Computed values

aluminum nitride (AlN), nickel substitutional on aluminum, charge 0, spin 3/2, about C3v symmetry, nucleus: Al with 4 N at 1.88 to 1.90 Å, 3.11 Å from the atom with the most spin, mean of 6 alike by hybrid DFT (HSE06) (remark: the isotropic part lacks core polarization) => smallest-magnitude principal component of A(²⁷Al) -0.20 MHz, intermediate-magnitude principal value of the ²⁷Al hyperfine tensor 0.29 MHz, largest-magnitude principal value of the ²⁷Al hyperfine tensor 1.80 MHz
α-Al2O3, molybdenum substitutional on aluminum, charge +2, spin 1/2, about C1 symmetry, nucleus: Al with 6 O at 1.80 to 2.06 Å, 2.89 Å from the atom with the most spin by hybrid DFT (HSE06) (remark: the isotropic part lacks core polarization) => smallest-magnitude principal component of A(²⁷Al) 18.5 MHz, intermediate-magnitude principal value of the ²⁷Al hyperfine tensor 18.9 MHz, largest-magnitude principal value of the ²⁷Al hyperfine tensor 22.6 MHz